formula  system  method  remark  shift of the electron barrier (positive if the effective work function rises) [eV]
F at N's lattice site in an m-HfO2(010) stack between TiN(001) electrodes  site in the electrode's interface layer (interface 1), CN(Ti) = 5, 9.4×10¹³ cm⁻²  LAK  one site in one model; only its sign was checked against measurements  -0.12
V_O in TiN(001)/a-ZrO2/TiN(001) with 5.2×10¹⁴ cm⁻² extra O  in the a-ZrO2 dielectric, 4.1 Å from the terminating plane of the electrode at interface 1, first shell of 3 Zr, density per area 8.6×10¹³ cm⁻²  LAK  one site in one model; only metastable here; includes a wider rearrangement of the stack; only its sign was checked against measurements  -0.26
Al on W's site in a stack of monoclinic HfO2(010) between W(110) electrodes with 5.6 more O per nm²  outermost electrode layer at interface 1, site coordinated by 1 O + 10 W, 9.4×10¹³ cm⁻²  GGA-PBEsol  one site in one model; only its sign was checked against measurements  -0.01
La substituting for Hf in an orthorhombic Hf0.5Zr0.5O2 capacitor with TiN(111) electrodes and 5.6 additional O atoms per nm²  2.8 Å from the outer electrode plane, interface 1, nearest neighbours 7 O, 6.3×10¹³ per cm²  r²SCAN  one site in one model; the oxide holds a little charge at the Fermi level; only its sign was checked against measurements  0.10